First-principles data

intermetallic CoRh2Pt8 [C2/m] / DFT-r2SCAN / resistivity times mean free path along worst axis 10.4 ×10⁻¹⁶ Ω m² / spin polarisation of current -9 %
manganese iron copper nitride (MnFe2CuN) [P4/mmm] / DFT-r2SCAN / nearest neighbours (Fe–N) 1.88 Å / nearest neighbours (Mn–N) 1.99 Å / nearest neighbours (Mn–Cu) 2.66 Å
intermetallic SrLaAuSn [F-43m] / DFT-r2SCAN (remark: metallic, and in good metals electrons carry most of the heat) / bulk over shear modulus 2.04 / longitudinal sound speed 3.33 km/s / transverse sound speed 1.82 km/s / mean sound speed 2.03 km/s / Debye temperature 194 K / minimum lattice thermal conductivity 0.40 W/(m K)
rubidium lithium gadolinium sulfide (Rb2Li4Gd4S9) [C2/m] / DFT-HSE06 / calculated least direct gap 2.91 eV